near-interfacial interstitial C in a stack of nitrided SiO2 on the polar faces of 4H-SiC, 5.9 Å into the 4H-SiC from interface 1, the Si face, (0001), of 4H-SiC against nitrided SiO2, bonded to 1 C + 2 Si at charge +2, bonded to 1 C + 3 Si at charge -2 by TASK (remark: one site in one model; shallow levels aren't counted; its rebonding leaves an atom further out short of a bond) → stable charge state q at E_F = E_V (4H-SiC) 2 e, q(E_F = E_C), 4H-SiC -2 e